{"compound": "NaAlSiO4", "space_group": "P6_3", "method": "GGA-PBE", "remark": "doubtful: it includes the strain energy of another functional's geometry", "formation energy [eV per atom]": -2.68, "expt.": "NaAlSiO4 (nepheline, P63): formation enthalpy = -2094.7 kJ/mol, or -3.1014 eV/atom (298 K)"}
{"compound": "HfTaSi2", "space_group": "P4/mmm", "method": "LDA", "formation energy [eV per atom]": -0.33}